Compound & Method & Remark & 200 °C forward rate constant, log10(k/s⁻¹) & 300 °C forward rate constant, log10(k/s⁻¹) & 400 °C forward rate constant, log10(k/s⁻¹) & Base-10 logarithm of the per-site reverse rate constant in s⁻¹ at 300 °C and unit coverages \\
\hline
elementary reaction Ta(CH$_{3}$C(CH$_{2}$)CH$_{3}$)Br$_{4}$* → TaBr$_{4}$* + CH$_{3}$C(CH$_{2}$)CH$_{3}$* on the Al termination of Al$_{3}$Ta(110) & harmonic transition-state theory on rev-vdW-DF2 & this method missed its lab check on barriers & 8.2 & 9.0 & 9.7 & -1.1 \\
elementary step CHCHC(C)O* + * → CCHC(C)O* + H* on Mo(321) & harmonic transition-state theory on RPBE//rev-vdW-DF2 & - & 9.6 & 10.3 & 10.7 & 6.1 \\